r²SCAN run on ZnPdZr₄ in P4/mmm, #123 finished: L* value = 81, CIELAB a* (+ red, − green) = 0.00, b* value = -2, chroma (C*ab) = 2
r²SCAN run on Mo₂Ti₂C₃ in C2/m, #12 finished: C46 = -20.8 GPa